{"compound": "In3GaN4", "space_group": "P-43m", "method": "PET-OMat-S+D3(BJ) (machine-learned potential)", "atomic volume [Å3/atom]": 14.6}
{"compound": "RhNi2Al6", "space_group": "C2/m", "system": "at 15 GPa", "method": "TPSS", "atomic volume [Å3/atom]": 14.2}